When interstitial O near the interface of amorphous Al2O3 on amorphous InGaZnO4 (5.3 Å into the amorphous InGaZnO4 from interface 2, bonded to 1 Ga + 1 O + 1 Zn at charge +2, bonded to 1 Ga + 2 In at charge -2) is calculated with HSE (remark: one site in one model; this method missed its lab check), the isotropic 17O hyperfine parameter at the most spin-polarized atom in charge state -1 is -50.3 MHz.
We ran HSE on interstitial O atom in the vicinity of the a-SiO2/a-InGaZnO4 interface (d = 1.1 Å from interface 2 into a-InGaZnO4, bonding: 3 In (q = +2), 1 Ga + 2 Zn (q = -2)) (remark: one site in one model; the defect moves or rebonds away from this site; this method missed its lab check) and found that its isotropic 17O hyperfine parameter at the most spin-polarized atom in charge state +1 is -52.1 MHz.